Calculated properties

AsOF (Pna21), neutral O vacancy, 24-atom cell by B3PW91 -> calculated widest band gap in the vicinity of the Fermi level 4.231 eV, calculated ε(lowest unoccupied) − ε(highest occupied) 4.231 eV
SnPtGe (F-43m) by WC (remark: doubtful: it includes the strain energy of another functional's geometry) -> formation energy per atom -0.39 eV per atom
ZrPdAg (P63/mmc) by GGA-PBEsol -> elastic tensor component C33 207.6 GPa, elastic tensor component C44 30.77 GPa, Poisson's ratio (Voigt–Reuss–Hill average) 0.402, longitudinal sound velocity v_l (polycrystalline) 4.439 km/s, speed of sound (shear waves, polycrystal) 1.801 km/s, Debye temperature derived from elastic moduli 233.5 K
Hf2ZrIrAu2Al3 (Amm2), Na on the Zr site, substitution level 1/4 by r²SCAN -> cell parameter a 4.119 angstrom, cell parameter along the b axis 11.62 angstrom, unit-cell parameter c 6.740 angstrom, ⟨d⟩ from the doped site to its 11 NNs 3.044 angstrom, atomic volume change ΔΩ/Ω_0 0.276 %
Zr3Nb2Sn3 (P63/mcm), neutral Nb vacancy, 32-atom cell by GGA-PBEsol -> electronic density of states near the Fermi level (within about 0.4 eV) 0.681 states/eV per atom
Rh12CoNi3 (P4/mmm), Ir substituting for Rh (site 1 of 5), 8.33% Ir by r²SCAN+rVV10 (remark: doubtful) -> total magnetization of the cell 10.3 Bohr magnetons
K2P3 (Fddd), neutral K vacancy (10-fold site), 40-atom host supercell, K-rich regime by GGA-PBEsol -> formation energy 2.12 eV
Ba4As2O (I4mm), (100) surface, 5.1 Å film by N12-SX -> calculated band gap 1.05 eV